formula & symmetry & case & functional & mean electron effective mass [m_e] \\
\hline
orthorhombic Cd3Mg4O7 & Imm2 & [010] axis strained uniaxially by -0.5% & LDA & 0.23 \\
double perovskite Cs2CuBiCl6 & Fm-3m & - & optB88-vdW & 0.38 \\
half-Heusler HfPtSn & - & lattice fixed to that of TiPtSn & LDA & 0.75 \\
rhombohedral ordered ZnSe0.25Te0.75 & R3m & - & PBE & 0.07 \\
1T-SnSSe & - & (0001)-plane biaxial strain: -1.5% & LDA & 0.29 \\
tetragonal LaLuAl2O6 & I-42m & +3.6% strain along the [001] axis, no transverse cell relaxation & PBEsol & 0.73 \\
Ge2CO6 & C2 & +3% shear strain between [010] and [100] & WC & 0.56 \\
tetragonal PbAl2HfO6 & P4/mmm & - & PBEsol & 0.48 \\